* scission of surface-bound Ru(PF₃)₄ into surface-bound Ru(PF₃)₃ and PF₃ on the Al/Ru termination of RuAl(110): RPBE//rev-vdW-DF2 (remark: this method puts whole depositions too far uphill) reaction energy for separately adsorbed reactants and products -1.20 eV
* MgZnO₂ (No. 26), Au on the Mg site, chemically ordered alloy: HSE shortest Au–O bond length, q = +2 1.99 Å, Δr(Au) from the lattice site, q = +2 0.40 Å, shortest Au–O bond length, q = +1 2.07 Å, Δr(Au) from the lattice site, q = +1 0.27 Å, shortest Au–O bond length, q = 0 2.04 Å, Δr(Au) from the lattice site, q = 0 0.52 Å